Calculated properties

Mo (space group Im3̄m, #229), random distribution of Sn on the Mo sublattice, 6.0 defects per 100 lattice sites by GGA-PBEsol → typical nearest-neighbor distance d(Sn–Sn) 3.30 Å, typical separation of Sn from its nearest Mo neighbour 2.75 Å, typical nearest-neighbor distance d(Mo–Mo) 2.65 Å